DFT results

| formula | space group | system | theory | remark | result |
|---|---|---|---|---|---|
| delta′-dititanium nitride | - | Cd on the Ti site, substitution level 1/20 | r²SCAN+rVV10+SOC | - | DOS near E<sub>F</sub> (about ±0.4 eV) 0.504 states/eV per atom |
| orthorhombic InSTe | Cmcm | Sb on the Te site, substitution level 1/12 | HSE06 | - | DOS near E<sub>F</sub> (about ±0.4 eV) 0.126 states/eV per atom |
| monoclinic FeP<sub>2</sub>Ru | C2 | - | LDA | - | DOS near E<sub>F</sub> (about ±0.4 eV) 0.596 states/eV per atom |
| La6SiP2S3 | C2/m | neutral Si interstitial, 36-atom cell | r²SCAN+SOC | - | DOS near E<sub>F</sub> (about ±0.4 eV) 0.366 states/eV per atom |
| tetragonal AlCuRh<sub>14</sub> | P4/mmm | neutral Rh vacancy (site 1 of 5), cell size N<sub>atoms</sub> = 32 | PBEsol | - | DOS near E<sub>F</sub> (about ±0.4 eV) 1.273 states/eV per atom |
| tetragonal P<sub>2</sub>Rh<sub>2</sub>Sr | I4/mmm | neutral Sr vacancy, cell size N<sub>atoms</sub> = 25 | PBEsol | - | DOS near E<sub>F</sub> (about ±0.4 eV) 0.580 states/eV per atom |
| tetragonal NbRh | P4/mmm | - | optB88-vdW | - | DOS near E<sub>F</sub> (about ±0.4 eV) 0.881 states/eV per atom |
| hexagonal C<sub>2</sub>PSbSc<sub>4</sub> | P-6m2 | neutral interstitial Sb, cell size N<sub>atoms</sub> = 32 | PBEsol | - | DOS near E<sub>F</sub> (about ±0.4 eV) 0.234 states/eV per atom |
| monoclinic N<sub>3</sub>OTi<sub>8</sub> | C2/m | - | PBEsol | - | DOS near E<sub>F</sub> (about ±0.4 eV) 0.759 states/eV per atom |
| rhombohedral gadolinium nickelate | R-3c | N on the O site, with 8.33% nitrogen | PBEsol | - | DOS near E<sub>F</sub> (about ±0.4 eV) 0.420 states/eV per atom; spin polarization near E<sub>F</sub> 6.01 %; total magnetic moment per cell 27.86 μB; maximum site-projected spin moment 6.858 μB |
| cubic AsBa<sub>2</sub> | Fm-3m | - | LDA | - | DOS near E<sub>F</sub> (about ±0.4 eV) 0.808 states/eV per atom |
| rhombohedral N<sub>8</sub>Sc<sub>3</sub>Zr<sub>5</sub> | R-3m | neutral Zr vacancy (site 2 of 3), cell size N<sub>atoms</sub> = 32 | OFR2 | - | DOS near E<sub>F</sub> (about ±0.4 eV) 0.220 states/eV per atom |
| TaRh3 | P63/mmc | - | PBEsol | - | DOS near E<sub>F</sub> (about ±0.4 eV) 0.706 states/eV per atom |
| tetragonal CaGa<sub>2</sub>PdPt | I-4m2 | Ge on the Ga site, substitution level 1/10 | HSE06 | - | DOS near E<sub>F</sub> (about ±0.4 eV) 0.391 states/eV per atom |
| tetragonal ordered W<sub>0.75</sub>Mo<sub>0.25</sub> | P4/mmm | neutral antisite W on the Mo sublattice, cell size N<sub>atoms</sub> = 32 | HSE06 | - | DOS near E<sub>F</sub> (about ±0.4 eV) 0.345 states/eV per atom |
| tetragonal Hf<sub>2</sub>MoPd | P4/mmm | - | r²SCAN+SOC | - | DOS near E<sub>F</sub> (about ±0.4 eV) 0.647 states/eV per atom |
| CrB-type strontium monogermanide | - | Ba on the Sr site, substitution level 1/16 | PBEsol | - | DOS near E<sub>F</sub> (about ±0.4 eV) 0.414 states/eV per atom |
| orthorhombic CaGaRhY | Amm2 | Pb on the Ga site, with 14.3% lead | r²SCAN | - | DOS near E<sub>F</sub> (about ±0.4 eV) 0.656 states/eV per atom |
| orthorhombic Ca<sub>10</sub>Hg<sub>5</sub>In | Cmme | far configuration | PBEsol | - | DOS near E<sub>F</sub> (about ±0.4 eV) 0.914 states/eV per atom; pair interaction energy (negative = attractive) -0.013 eV |
| orthorhombic Ba<sub>2</sub>Cu<sub>3</sub>PdSb<sub>4</sub> | C222 | - | r²SCAN | doubtful | DOS near E<sub>F</sub> (about ±0.4 eV) 0.369 states/eV per atom |
| rhombohedral N<sub>7</sub>Ti<sub>4</sub>Zr<sub>3</sub> | R-3m | C on the N site (site 4 of 4), with 14.3% carbon | SCAN+rVV10 | - | DOS near E<sub>F</sub> (about ±0.4 eV) 0.355 states/eV per atom |
| VNiGa | P63/mmc | - | HSE06 | - | DOS near E<sub>F</sub> (about ±0.4 eV) 0.639 states/eV per atom |
| monoclinic AgAlAuHgSc<sub>4</sub> | C2/m | - | LDA | - | DOS near E<sub>F</sub> (about ±0.4 eV) 0.878 states/eV per atom |
| Nb2Mo2S3Se5 | P3m1 | Te substituting for Se (site 2 of 5), 1 in 15 | r²SCAN+rVV10 | - | DOS near E<sub>F</sub> (about ±0.4 eV) 0.418 states/eV per atom |